First-principles data

ordered Sc<sub>0.5</sub>In<sub>0.5</sub>N (No. 156), 4/4 superlattice | PBEsol (remark: doubtful) | lattice constant c: 20.30 Å
TaWN2 (P3m1) | LDA (remark: doubtful) | lattice constant c: 6.130 Å | mean distance to the nearest neighbour: 1.957 Å
ThNBr (No. 129) | r2SCAN (remark: doubtful) | lattice constant c: 8.143 Å [experimental value: a = 4.11, c = 7.468 Å (PbFCl type)]
tetragonal perovskite BaTiO<sub>3</sub> | PBE (remark: doubtful) | lattice constant c: 4.184 Å [experimental value: a = 3.99, c = 4.04 Å (tetragonal perovskite)]